With transition-state theory on rev-vdW-DF2//r²SCAN+rVV10, we obtain for bis(ethylcyclopentadienyl)ruthenium adsorbed on a full inhibitor layer of CF3COOH (bound by CF3COOH → C2O2F3* + ½ H2; 6.3 per nm²), less one molecule per cell, on clean Ru(0001) (1.57 nm² cell, gas at 10 Pa) (remark: not checked against measurements; the inhibitors move aside, over an unknown barrier; with estimated vibrations) a base-10 logarithm of the equilibrium fractional coverage of the intact adsorbate at 250 °C, without reactions of -7.1. With transition-state theory on r²SCAN+rVV10, we obtain for tetraisopropoxohafnium adsorbed on a full inhibitor layer of acetylacetone (enol) (bound by Hacac + NH2* → C5H7O2* + NH3; 3.4 per nm²) on amorphous Si3N4 with 4.3 NH2 and 4.3 NH per nm² (1.16 nm² cell, gas at 10 Pa) (remark: not checked against measurements; crowded by its periodic images; one patch of a glass that a learned potential made; the slab has a lower form; with estimated vibrations) a base-10 logarithm of the equilibrium fractional coverage of the intact adsorbate at 250 °C, without reactions of -5.5. With transition-state theory on optB88-vdW//r²SCAN+rVV10, we obtain for HfCl4 adsorbed on α-cristobalite SiO₂(101) with a surface NH₂ density of 4.9 nm⁻² (1.63 nm² cell, gas at 10 Pa) (remark: not checked against measurements; the slab has a lower form; the surface is metastable, as it has a lower form) a base-10 logarithm of the equilibrium fractional coverage of the intact adsorbate at 250 °C, without reactions of 0.0. With transition-state theory on r²SCAN+rVV10, we obtain for SiH2I2 adsorbed on a full inhibitor layer of butanethiol (bound by BuSH → C4H9S* + ½ H2; 5.6 per nm²) on bare TiN(100) (1.78 nm² cell, gas at 10 Pa) (remark: not checked against measurements; the reference layer relaxed to a lower form; with estimated vibrations) a base-10 logarithm of the equilibrium fractional coverage of the intact adsorbate at 400 °C, without reactions of -11.7. With transition-state theory on rev-vdW-DF2//r²SCAN+rVV10, we obtain for SiH2I2 adsorbed on a full inhibitor layer of (dimethylamino)trimethylsilane (bound by SiMe3(NMe2) → SiC5H14N* + ½ H2; 2.0 per nm²), less one molecule per cell, on bare W(110) (1.48 nm² cell, gas at 10 Pa) (remark: not checked against measurements; with estimated vibrations) a base-10 logarithm of the equilibrium fractional coverage of the intact adsorbate at 400 °C, without reactions of 0.0. With transition-state theory on optB88-vdW//r²SCAN+rVV10, we obtain for pyrrole adsorbed on a-HfO₂ (6.7 OH/nm²) (1.19 nm² cell, gas at 10 Pa) (remark: not checked against measurements; one patch of a glass that a learned potential made) a base-10 logarithm of the equilibrium fractional coverage of the intact adsorbate at 250 °C, without reactions of -4.8. Calculations on tricarbonyl(trimethylenemethane)ruthenium adsorbed on a full inhibitor layer of 1-octanethiol (bound by OctSH → C8H17S* + ½ H2; 6.1 per nm²), less one molecule per cell, on clean Cu(111) (1.48 nm² cell, gas at 10 Pa) with transition-state theory on r²SCAN+rVV10 (remark: not checked against measurements; with estimated vibrations) yield a base-10 logarithm of the equilibrium fractional coverage of the intact adsorbate at 250 °C, without reactions of -8.8. Calculations on MoCl5 adsorbed on a full inhibitor layer of 1-octanethiol (bound by OctSH → C8H17S* + ½ H2; 5.9 per nm²) on bare Mo(110) (1.54 nm² cell, gas at 10 Pa) with transition-state theory on rev-vdW-DF2//r²SCAN+rVV10 (remark: not checked against measurements; the adsorbed precursor is ionized, so this holds only at about one per cell; with estimated vibrations) yield a base-10 logarithm of the equilibrium fractional coverage of the intact adsorbate at 400 °C, without reactions of -6.3. Calculations on W(CO)6 adsorbed on a full inhibitor layer of (dimethylamino)trimethylsilane (bound by SiMe3(NMe2) + H* → SiC3H9* + C2H7N; 2.7 per nm²) on amorphous Al2O3 with 7.2 OH per nm² (1.11 nm² cell, gas at 10 Pa) with transition-state theory on r²SCAN+rVV10 (remark: not checked against measurements; one patch of a glass that a learned potential made; the slab has a lower form; with estimated vibrations) yield a base-10 logarithm of the equilibrium fractional coverage of the intact adsorbate at 250 °C, without reactions of -7.4.